- rhombohedral NiGeO3 (space group R-3): PET-OMat corrected by r2SCAN maximum minus minimum axial CTE (300–1200 K, MD with a DFT-corrected MLIP) 2.9 10⁻⁶/K, abs(mean αL) over 300–1200 K 10.2 10⁻⁶/K
- Co3(AsO4)2 (space group P21/c): PET-OMat corrected by r2SCAN+U maximum minus minimum axial CTE (300–1200 K, MD with a DFT-corrected MLIP) 6.1 10⁻⁶/K, abs(mean αL) over 300–1200 K 13.1 10⁻⁶/K
- tetragonal HfGeO4 (space group I41/amd), temperature: 1200: PET-MAD corrected by r2SCAN maximum minus minimum axial CTE (300–1200 K, MD with a DFT-corrected MLIP) 3.8 10⁻⁶/K, abs(mean αL) over 300–1200 K 5.21 10⁻⁶/K